Within DFT (PBEsol), the neutral Si vacancy (V_Si) in zirconium tungsten silicide (Zr3W2Si3) in P63/mcm (32-atom cell, from the pure elements) is found to have an E_f of 3.20 eV.
The neutral Al vacancy (V_Al) (site 3 of 3) in Al3Ga2InAs2P4 in P1 (36-atom cell, from the pure elements) was studied in DFT (PBEsol), where its E_f equals 4.33 eV.
Within r2SCAN+rVV10, neutral Lu on the Ag site (Lu_Ag) in intermetallic Lu2IrAgBi2 in R3m (24-atom cell, from the pure elements) (remark: doubtful: it includes the strain energy of another functional's geometry) is found to have an E_f of 2.88 eV.
A neutral Nb-on-Ta antisite (site 1 of 2) in Ta3NbN4 in Cmm2 (32-atom cell, from the pure elements) was studied in r2SCAN meta-GGA, where its E_f equals -0.01 eV.
The neutral Se vacancy (V_Se) in CuAu-type InCuSe2 (32-atom cell, from the pure elements) was studied in r2SCAN meta-GGA, where its E_f equals 2.25 eV.
Within DFT (PBEsol), neutral P on the As site (P_As) (site 3 of 3) in Al2Ga4P3As3 in P3m1 (36-atom cell, from the pure elements) is found to have an E_f of -0.21 eV.
Within r2SCAN meta-GGA, the neutral Sb vacancy (V_Sb) (site 1 of 2) in AlAgSb4O12 in P2/m (36-atom cell, from the pure elements) (remark: doubtful: it includes the strain energy of another functional's geometry) is found to have an E_f of 9.65 eV.
Within MACE-MPA-0 (machine-learned potential), neutral interstitial Al (Al_i) in indium aluminum oxide (In3AlO6) in R3 (40-atom cell, from the pure elements) is found to have an E_f of 1.13 eV.
Within PET-OMat-S (machine-learned potential), a neutral Ti-on-Ni antisite in TiCoNiSi6 in P3m1 (36-atom cell, from the pure elements) is found to have an E_f of 2.27 eV.
The neutral Ti vacancy (V_Ti) (site 3 of 3) in hafnium titanium nitride (HfTi5N6) in P-3m1 (48-atom cell, from the pure elements) was studied in PET-MAD-S 1.6 (machine-learned potential), where its E_f equals 2.99 eV.
A neutral Sn vacancy in SnSiO4 in Cmmm (under +1% of biaxial strain in the (001) plane ({001} on the underlying tetragonal axes), 24-atom cell, from the pure elements) was studied in MACE-MPA-0 (machine-learned potential), where its E_f equals 8.32 eV.
A neutral C interstitial (C_i) in Al in Fm-3m (27-atom cell, from the pure elements) was studied in AM05 (remark: doubtful: it includes the strain energy of another functional's geometry), where its E_f equals 1.58 eV.